Simulation summary

monoclinic LaPu2I6 (C2/m); r2SCAN+rVV10; magnetic moment per atom: 1.4 μB per atom
ZnNpF6·3H2O (C2/c); DFT (r2SCAN); magnetic moment per atom: 0.0 μB per atom
monoclinic MnTa2Se4 (C2/m); DFT (r2SCAN); magnetic moment per atom: 0.0 μB per atom
monoclinic CoCrS3 (P2_1/m); DFT (r2SCAN); magnetic moment per atom: 0.6 μB per atom
tetragonal Ni12ZnGa3 (P4/mmm); DFT (r2SCAN); magnetic moment per atom: 0.3 μB per atom
monoclinic LiAg2NpCl8 (P2/m); r2SCAN+rVV10; magnetic moment per atom: 0.2 μB per atom
hexagonal V3ZnC2 (P6_3/mmc); DFT (r2SCAN); magnetic moment per atom: 0.0 μB per atom
orthorhombic Na5AmO4 (Immm); DFT (r2SCAN); magnetic moment per atom: 0.6 μB per atom
tetragonal CrGeRuO6 (P4_2nm); r2SCAN+U; magnetic moment per atom: 0.0 μB per atom
rhombohedral Sc2Ni17C3 (R-3m); DFT (r2SCAN); magnetic moment per atom: 0.0 μB per atom
EuCO3 (Pnma); DFT (r2SCAN); magnetic moment per atom: 1.4 μB per atom
trigonal Ba3NiRuSbO9 (P-3m1); r2SCAN+U; magnetic moment per atom: 0.0 μB per atom
tetragonal Fe6NiIr (P4/mmm); DFT (r2SCAN); magnetic moment per atom: 2.3 μB per atom
monoclinic Sc6ZnAl3 (P2_1/m); DFT (r2SCAN); magnetic moment per atom: 0.0 μB per atom
cubic FeRhIrZn (F-43m); DFT (r2SCAN); magnetic moment per atom: 1.1 μB per atom
monoclinic Sc8Sn2Te (C2/m); DFT (r2SCAN); magnetic moment per atom: 0.0 μB per atom